monoclinic Bi2Au3Cd5Pd8 in Cm, no. 8 by MACE-MPA-0 (machine-learned potential) => heat of formation -0.25 eV atom⁻¹
orthorhombic PdHfSi in Pnma, no. 62 by DFT-PBEsol => heat of formation -1.03 eV atom⁻¹
cubic InIrY4 in F-43m, no. 216 by DFT-r2SCAN => heat of formation -0.68 eV atom⁻¹
hexagonal GaTi3Zr3Sb2 in P-62m, no. 189 by WC (remark: doubtful: it includes the strain energy of another functional's geometry) => heat of formation -0.67 eV atom⁻¹
tetragonal Zn3Cu2Ni in P4/mmm, no. 123 by OFR2 (remark: doubtful: it includes the strain energy of another functional's geometry) => heat of formation -0.14 eV atom⁻¹
tetragonal Ga2ZrSc2 in P4/mbm, no. 127 by DFT-HSE06 (remark: doubtful: it includes the strain energy of another functional's geometry) => heat of formation -0.53 eV atom⁻¹
tetragonal RuNb2 in I4/mmm, no. 139 by OFR2 (remark: doubtful: it includes the strain energy of another functional's geometry) => heat of formation -0.19 eV atom⁻¹
Ag5Te2S in C2/c by DFT-PBEsol => heat of formation 0.03 eV atom⁻¹
hexagonal Pb3CdZr5 in P6_3/mcm, no. 193 by DFT (LDA) (remark: doubtful: it includes the strain energy of another functional's geometry) => heat of formation -0.35 eV atom⁻¹
monoclinic Zn3Fe3Sc6BC2 in C2/m, no. 12 by DFT-HSE06 (remark: doubtful: it includes the strain energy of another functional's geometry) => heat of formation -0.14 eV atom⁻¹
monoclinic NiKCl3 in C2/m, no. 12 by SevenNet-0 (machine-learned potential) (remark: doubtful: it relaxed to a cell whose proportions differ from the given one's by over 8%) => heat of formation -1.15 eV atom⁻¹
tetragonal CsClF in I4/mmm, no. 139 by PET-MAD-S 1.6+D3(BJ) (machine-learned potential) => heat of formation -2.07 eV atom⁻¹